PBEsol predicts that a tungsten dopant on a tantalum site (W_Ta) in TaFeRhZn [#216] (1 in 8) has a density of states within about 0.4 eV of the Fermi energy of 0.450 states/eV per atom.

r2SCAN gives CuPt3Co4O8 [#166] a ΔH_mix relative to PtCoO2 (R-3m) and CuCoO2 (R-3m) of 9.879 meV per atom.